First-principles data

rev-vdW-DF2 run on low-cristobalite SiO2(101) (single-silanol coverage: 4.9 nm⁻²), band of the Si-O stretch of OH bonded to Si (mixed with the motion of the slab's own bonds; the higher in wavenumber of 2 such; one mode per cell) at the reacting site after the step O-HfCl3* + iPrOH → O-HfCl2(OiPr)* + HCl (earlier: HfCl4 binds at O-H and loses Cl as HCl), slab model with a cell area of 1.6 nm² (remark: such values missed their lab check in r2SCAN+rVV10; the product may have lower forms) finished: harmonic wavenumber = 955 cm⁻¹
PBEsol on r2SCAN geometries run on VN (P-6m2), vacancy-mediated migration of Ag, occupying the N lattice site, associated with a missing N atom (remark: not checked against measurements; an upper bound; activation energies built on it missed their lab check) finished: migration barrier within the (001) plane = 3.34 eV, upper bound on the 3D migration barrier = 3.91 eV, E_saddle,max (solute hops) − E_min (solute–vacancy pair) = 1.39 eV
rev-vdW-DF2 on r2SCAN+rVV10 geometries run on amorphous LaAlO3, one He atom, at one cell's bottleneck, in a ring of 2 Al, 2 La and 4 O atoms, centred 1.2 Å from the nearest atom of the undisturbed glass, closest contact He to O 2.18 Å (remark: not checked against measurements; a learned potential made the glass; bonds of the glass change) finished: Ea for permeation (highest transition state on the easiest route through the glass vs. the free gas) = 1.21 eV, Ea for diffusion (highest transition state on the easiest route through the glass vs. the most stable site) = 0.95 eV
transition-state theory on rev-vdW-DF2//r2SCAN+rVV10 run on germanium (100)-(2×1) surface, dimer dangling bonds each saturated by one H, reaction Ge-H* + Si2Cl6 → Ge-Cl* + SiH(SiCl3)Cl2 (ligand's swap with surface hydrogen; SiCl3 = trichlorosilyl), 1.28 nm² simulation cell (remark: not checked against measurements) finished: log10 of the rate coefficient in s⁻¹ for crossing the barrier out of the adsorbed state at 300 °C = 2.6, log10 of the rate coefficient in s⁻¹ for crossing the barrier out of the adsorbed state at 400 °C = 4.1